Formula; Space group; Functional; Hill shear modulus [GPa]; Polycrystalline Young's modulus (Hill) [GPa]; Largest normal-mode wavenumber at the simulation cell's Brillouin-zone center [1/cm]; Mixing enthalpy with respect to P4/mmm CaSnS2 and P4/mmm CaSnSe2 [meV/atom]; Poisson's ratio (Voigt–Reuss–Hill average); Polycrystalline longitudinal sound velocity [km/s]
Ca2Sn2SeS3; #139; PBEsol; 32.00; 81.46; 247.3; 4.250; 0.273; 4.891